crystal, theory, remark, static dielectric constant
a-Si0.59B0.27Mg0.14O1.57N0.1, r2SCAN meta-GGA, a learned potential made the glass, 4.84
a-Si0.51B0.27Mg0.22O1.3N0.23, r2SCAN meta-GGA, a learned potential made the glass, 5.65